Calculated properties

Q: What does MACE-MPA-0+D3(BJ) (machine-learned potential) give for dialuminum trisulfide (Al2S3) (C2/m) (remark: without LO-TO splitting)?
A: The ω_max(Γ) is 520 cm-1.

Q: What does MEAM (force field) give for TiNi2 (Cmcm) (remark: doubtful: it relaxed to a cell whose proportions differ from the given one's by over 8%; without LO-TO splitting)?
A: The ω_max(Γ) is 302 cm-1.

Q: What does r²SCAN give for gallium(II) oxide (GaO) (Imm2) (+1% [010] uniaxial strain, lateral dimensions fixed) (remark: without LO-TO splitting)?
A: The ω_max(Γ) is 643 cm-1.

Q: What does HSE06 give for WPtCu (P-6m2) (remark: without LO-TO splitting)?
A: The ω_max(Γ) is 264 cm-1.

Q: What does SevenNet-l3i5 (machine-learned potential) give for MoV2N (P4/nmm) (remark: without LO-TO splitting)?
A: The ω_max(Γ) is 624 cm-1.

Task: estimate the r²SCAN result for HfZrMoRh (P4mm) (6 GPa) (remark: without LO-TO splitting).
Answer: ω_max(Γ) 226 cm-1

Q: What does r²SCAN give for Y2HfTi3Ir4 (C222) (+1.6% [100] uniaxial strain, lateral dimensions fixed) (remark: without LO-TO splitting)?
A: The ω_max(Γ) is 315 cm-1.

Q: What does PET-OMAD-S (machine-learned potential) give for NiAs-type IrSn (P63/mmc) (remark: without LO-TO splitting)?
A: The ω_max(Γ) is 175 cm-1.